Ta2AuAl (space group I4/mmm)
functional: SCAN
density of states within about 0.2 eV of the Fermi energy: 0.538 states/eV per atom
avg. Fermi velocity vF: 4.776 10⁵ m/s